[MACE-MPA-0 (machine-learned potential)] Sc2Co5NiB4 (space group Cmmm): Debye temperature Θ_D from the average sound velocity = 677.5 K
[GGA-PBEsol] Ca2 Cu1 In4 Ni1 (space group No. 38): Debye temperature Θ_D from the average sound velocity = 281.0 K